First-principles data

[PET-OMat-S (machine-learned potential)] Ga2Ti5N3 (R-3m): formation energy = -1.34 eV atom⁻¹
[rVV10] SnV6Ge (Pm-3), Sb incorporated on the Sn sublattice, 1/4 substitution (remark: doubtful: it includes the strain energy of another functional's geometry): energy of substitution = -0.45 eV